Task: estimate the LC-ωPBE-D3(BJ)/SMD//B3LYP-D4 result for aq. ClO⁻ oxidation of SiH(SiH3)F-SiH3 (Si-Si bond, Si cluster model) (multistep oxidation in 1 M etchant with 3 extra explicit solvent waters) (remark: this method missed its lab check; no saddle was found, so a constrained structure stands in for it).
Answer: G(TS1) − G(separated reactants) for Si–O formation at 25 °C 40.1 kJ/mol

Q: What does LC-ωPBE-D3(BJ)/SMD//B3LYP-D4 give for the aqueous cleavage of the Si-O bond of Si(CH3)(OH)2-OSiH3 (a cluster model of a low-k organosilicate) by H2O2 (keeping its O-O bond) (3 further explicit waters, etchant at 1 mol/L, associative path) (remark: this method missed its lab check; in ωB97M-V/SMD it lies below a neighboring minimum, so is no barrier from that side)?
A: The ΔG‡(TS1) relative to separated reactants (Si–O formation + 2 H transfers, 25 °C) is 97.0 kJ/mol and the free energy of the hydrogen-transfer transition state TS2 with respect to the isolated reactants at 25 °C is 99.5 kJ/mol.

Q: What does r²SCAN-D4/SMD//B3LYP-D4 give for the aqueous cleavage of the Si-P bond of SiF3-PH2 (a cluster model of phosphorus-doped silicon) by HF2⁻ (3 further explicit waters, etchant at 1 mol/L, associative path) (remark: this method missed its lab check; no saddle was found, so a constrained structure stands in for it; in ωB97M-V/SMD it lies below a neighboring minimum, so is no barrier from that side)?
A: The G(TS1) − G(separated reactants) for Si–F formation at 25 °C is 27.1 kJ/mol.

Q: What does PBE0-D3(BJ)/SMD//B3LYP-D4 give for cleavage of the Si–As bond between SiF3 and AsH2 by HF2⁻ (aq), cluster model of arsenic-doped Si (3 additional explicit water molecules, 1 M etchant, associative mechanism) (remark: this method missed its lab check; no saddle was found, so a constrained structure stands in for it)?
A: The G(TS1) − G(separated reactants) for Si–F formation at 25 °C is 34.4 kJ/mol.

Q: What does r²SCAN-D4/SMD//B3LYP-D4 give for acid hydrolysis of the Ge–O bond in Ge(OH)3-OSiH3 (a cluster model of SiGe oxide) with aqueous H3O⁺ (2 additional explicit water molecules, 1 M etchant, associative mechanism) (remark: this method missed its lab check; in ωB97M-V/SMD it lies below a neighboring minimum, so is no barrier from that side; probably too high, as the hydronium must stay beside the bond)?
A: The Gibbs free energy of the first transition state (Ge-O bond formation and H transfer) relative to the separated reactants at 25 °C is 29.9 kJ/mol.

Task: estimate the LC-ωPBE-D3(BJ)/SMD//B3LYP-D4 result for the aqueous cleavage of the Si-O bond of SiF3-OSi(OH)3 (a cluster model of SiO2) by H3PO4 (1 further explicit water, etchant at 1 mol/L, associative path) (remark: this method missed its lab check; no saddle was found, so a constrained structure stands in for it).
Answer: G(TS1) − G(separated reactants) for Si–O formation at 25 °C 18.0 kJ/mol

Task: estimate the r²SCAN-D4/SMD//B3LYP-D4 result for the edge-site SiHF-Si bond of a Si10 cluster model of H-terminated Si(100), oxidized in water by H2O2 + F⁻ (3 additional explicit water molecules, 1 M preassociated etchant, stepwise oxidation) (remark: this method missed its lab check; no saddle was found, so a constrained structure stands in for it).
Answer: G(TS1) − G(separated reactants) for Si–O formation at 25 °C 36.9 kJ/mol

Task: estimate the LC-ωPBE-D3(BJ)/SMD//B3LYP-D4 result for the aqueous cleavage of the Ge-Si bond of Ge(OH)2-Si on an edge of a ten-atom cage cut from silicon and capped with H, as on a (100) face, with Si elsewhere (a cluster model of SiGe) by water (3 additional explicit water molecules, pure water, direct pathway without an adduct) (remark: this method missed its lab check; no saddle was found, so a constrained structure stands in for it).
Answer: G_rel(TS1) for Ge-O formation, Ge-Si scission and H transfer (T = 25 °C, separated reactants = 0) 149.2 kJ/mol